compound, system, theory, remark, "log10 of net reaction events per site per second at 150 °C, disregarding competing reactions", "log10 of net reaction events per site per second at 250 °C, disregarding competing reactions", "log10 of net reaction events per site per second at 350 °C, disregarding competing reactions"
amorphous SiO2 with 4.1×10¹⁴ OH/cm², "reaction Ru(tmm)(CO)3 → Ru(tmm)(CO)2* + CO (Ru(tmm)(CO)3 = tricarbonyl(trimethylenemethane)ruthenium) at a full inhibitor layer of trimethoxy(phenyl)silane (bound by SiPh(OMe)3 + H* → SiC8H11O2* + CH4O; 2.1 per nm²), less one molecule per cell,, surface cell area 1.45 nm², p = 10 Pa", transition-state theory on HSE06-D3(BJ)//r2SCAN+rVV10, not checked against measurements; an unconfirmed saddle; one patch of a glass that a learned potential made; the reference layer relaxed to a lower form; the slab has a lower form; with estimated vibrations, -13.6, -11.3, -9.8